First-principles data

formula & symmetry & case & method & remark & result \\
\hline
Mo (molybdenum) & Im$\bar{3}$m, #229 & unsupported (110) film with a thickness of 1.12 nm, made, 5 layers of atoms, upper face decorated with ordered fluorine adatoms (7.1 nm⁻²), J ∥ [1$\bar{1}$$\bar{1}$], T = 300 K & r2SCAN & not checked against measurements & G$_{ball}$/W 14.3 G₀/nm; specific ballistic conductance G$_{b}$/A 0.991 ×10¹⁵ S/m²; area-normalized ballistic conductance relative to bulk 0.823; σ/σ$_{bulk}$ (same constant τ) 0.588; G$_{bal}$/G$_{bal}$,clean along the same crystal direction 0.747 \\
NiSi$_{2}$P$_{3}$ & Imm2, #44 & r2SCAN-relaxed structure, a < c < b & HSE06 & - & ballistic-limit conductance per cross-sectional area, current crossing the (001) plane 0.0866 ×10¹⁵ S/m²; ballistic-limit conductance per cross-sectional area, current crossing the (100) plane 0.288 ×10¹⁵ S/m²; ballistic-limit conductance per cross-sectional area, current crossing the (010) plane 0.0760 ×10¹⁵ S/m²; ballistic-limit conductance per cross-sectional area, current crossing the (110) plane 0.278 ×10¹⁵ S/m²; ballistic-limit conductance per cross-sectional area, current crossing the (101) plane 0.250 ×10¹⁵ S/m²; ballistic-limit conductance per cross-sectional area, current crossing the (011) plane 0.0864 ×10¹⁵ S/m² \\
wurtzite AlN & P63mc & interstitial H, charge +1, no free-carrier scattering, 1e20 defects/cm³ & HSE06 (partly with r2SCAN force constants) + T-matrix and Boltzmann transport & the same calculation in r2SCAN missed its lab check on dopants that give free carriers; the defect's scattering is probably a little low; rough, as an atom is too loosely held to be harmonic & lattice thermal conductivity perpendicular to the c axis at 300 K 141 W/(m K); phonon thermal conductivity parallel to the c-axis at T = 300 K 118 W/(m K) \\
amorphous oxide with a metal composition of In:Ga:Zn = 1:4:1 & - & O atom (bonded to 2 Ga and 1 Zn; 2.64 Å from the defect) at interstitial H (charge +1; as a hydroxyl; nearest metals In at 2.4 Å, Ga at 2.5 Å, Ga at 2.6 Å, Ga at 2.8 Å and Ga at 3.0 Å) & LAK on r2SCAN geometries & such values missed their lab check; a learned potential made the glass & ¹⁷O C_Q 4.82 MHz \\
carbon ad-atom on a free-standing InSe sheet one layer thick & - & - & rev-vdW-DF2 & the same atoms are lower as another defect; not checked against measurements & formation energy when neutral (from graphite) 5.17 eV \\
single F adatom on unpassivated Ti-terminated TiN(111) & - & - & transition-state theory on r2SCAN+rVV10 with rev-vdW-DF2's prefactor & this method missed its lab check on barriers; the program warned about an electronic state; the slab's magnetism may be an artefact & rate constant k$_{hop}$(25 °C) per path, easiest direction 380000 s⁻¹; rate constant k$_{hop}$(100 °C) per path, easiest direction 1e+07 s⁻¹; rate constant k$_{hop}$(250 °C) per path, easiest direction 4.3e+08 s⁻¹; rate constant k$_{hop}$(400 °C) per path, easiest direction 3.4e+09 s⁻¹ \\
clean Cu(111) & - & (dimethylamino)dimethyl(3,3,3-trifluoropropyl)silane adsorbed, 0.88 nm² surface unit cell & transition-state theory on optB88-vdW//r2SCAN+rVV10 & not checked against measurements; crowded by its periodic images & molecular desorption activation energy from the local Arrhenius slope at 250 °C 0.95 eV; lg(k$_{des}$/s⁻¹), molecular desorption, T = 150 °C 7.9; lg(k$_{des}$/s⁻¹), molecular desorption, T = 250 °C 10.1; lg(k$_{des}$/s⁻¹), molecular desorption, T = 350 °C 11.6; lg(k$_{des}$/s⁻¹), molecular desorption, T = 450 °C 12.6 \\
AlP (aluminum phosphide) & F$\bar{4}$3m, #216 & Cu interstitial at the (111) intrinsic stacking fault, charge state +1 & PBEsol on rescaled r2SCAN geometries (VASP) & not checked against measurements; uncertain by about 0.005 eV from the potential step across the fault & minimum segregation energy over sites in the planar fault, for the side of the polar fault on which the defect has the lower energy, negative if bound to the fault 0.254 eV; minimum segregation energy over sites near the planar fault, for the side of the polar fault on which the defect has the lower energy, negative if bound to the fault -0.002 eV \\
Ta(CH$_{3}$)$_{3}$Cl$_{2}$/Al(C$_{2}$H$_{5}$)$_{3}$ thermal ALD of Al$_{3}$Ta (Ta(CH$_{3}$)$_{3}$Cl$_{2}$ dosed first) on Al-terminated Al$_{3}$Ta(110) & - & doses: 10 Pa for 2 s then 100 Pa for 10 s, with 5 s purges & a mean-field microkinetic model on optB88-vdW//rev-vdW-DF2 (worse than guessing on published processes) & this model missed its lab check; growth from the precursor alone may be false; the model has no sink for the precursor's carbon, so any that stays limits growth; saturation is unsure, as dense layers rebuild the surface; unlimited, CVD-like growth from an endless supply of gas, off the film's composition; the amount may depend on the film's assumed reach; the co-reactant alone keeps depositing its own metal & net Al growth per cycle at 400 °C 85000 atoms/nm²; net Ta growth per cycle at 400 °C 38 atoms/nm² \\
clean (0001) surface of β-Si$_{3}$N$_{4}$ & - & surface Si atom (bonded to 3 N, and to Cl of the adsorbate; 0.2 Å below the adsorbate-free surface's top heavy atom) beside reacted BCl3 (split into BCl2 (on N and Si) and Cl (on Si)), adsorbed at a surface density of 0.67 × 10¹⁴ per cm² & HSE06 ΔSCF on r2SCAN+rVV10 geometries & its lab check passed, but had no case like this; the surface is metastable, as it has a lower form; other products may be lower & E$_{B}$(Si 2p3/2) (adsorbate-free surface E$_{vac}$ = 0, calibrated to one experimental line) 108.06 eV; Si 2p3/2 CLS relative to the substrate component 1.25 eV \\
one Re atom on a perfect InSe monolayer without a substrate & - & at its final position after adsorption & r2SCAN+rVV10 & - & net Bader charge of Re 0.49 e; r$_{min}$(Re–Se) 2.77 Å \\
single gas-phase pair of neutral C and Y atoms & - & lowest electronic state found, relative to the separated-atom limit & scalar-relativistic ωB97M-V & not checked against measurements & interaction energy at a separation of 0.9 Å 64.65 eV; interaction energy at a separation of 1 Å 37.71 eV; interaction energy at a separation of 1.1 Å 21.39 eV; interaction energy at a separation of 1.2 Å 11.52 eV; interaction energy at a separation of 1.3 Å 5.556 eV; interaction energy at a separation of 1.4 Å 1.881 eV \\